We ran PBEsol on ZnTaVO6 in P1, no. 1 (+1% biaxial strain in the (001) plane) and found that its static k value is 12.7.

When BeCd3Se4 in I-42m, no. 121 is calculated with r2SCAN, the static k value is 9.9.

When ilmenite-type ZnGeO3 in R-3 (-2.4% biaxial strain in the (0001) plane) is calculated with PBEsol, the static k value is 13.8.

When wurtz-stannite Ag2ZnSiS4 (+1% biaxial strain in the (001) plane) is calculated with PBEsol (remark: doubtful), the static k value is 9.3.

When MgCdSe2 in Cm, no. 8 is calculated with PBEsol, the static k value is 8.8.

We ran r2SCAN on CsRbK2Au2Sb2 in Pm, no. 6 (-1.5% biaxial strain in the (001) plane, other dimensions held) and found that its static k value is 11.5.

We ran PBEsol+U on chalcopyrite CuGaTe2 in I-42d (remark: doubtful) and found that its static k value is 13.8.

We ran r2SCAN on HfZrGe2O8 in I-4m2, no. 119 and found that its static k value is 14.1.

We ran PBEsol on Ca2Nb2O7 in C2/m, no. 12 and found that its static k value is 11.4. In the lab, Ca2Nb2O7 (P21) shows a static permittivity of 45 (298 K, approximate, at 50 MHz).

We ran PBEsol on MgZnS2 in P-4m2, no. 115 and found that its static k value is 7.8.

We ran r2SCAN on Be3Zn2Te5 in R3m, no. 160 and found that its static k value is 9.1.

When Mg6SSe5 in C2/m is calculated with PBEsol, the static k value is 17.4.